First-principles data

Formula	Theory	Work of separation [J/m²]	Shortest distance across [Å]	Interface dipole [eV]
P-4m2 HgCdTe2(100) [zincblende (110)] covered by I-42d ZnSnSb2(110), coincidence cell 2	r2SCAN+rVV10	0.93	2.67	0.08